DFT results

hexagonal ZnO (P63mc) with Ce substituting for 2.78% of the Zn atoms (1.2×10²¹ cm⁻³), periodic array of neutral dopants, at the undoped r2SCAN lattice, site symmetry m, no spin-orbit coupling; HSE06 on r²SCAN geometries (remark: not checked against measurements; another form is close in energy, and other methods may prefer it; unreliable, as the coarse k-mesh may polarize the carriers falsely); VBM exchange splitting ΔE$_{ex}$ (minority − majority): -0.011 eV; spin splitting at the bottom of the conduction band (E$_{minority}$ − E$_{majority}$): -0.199 eV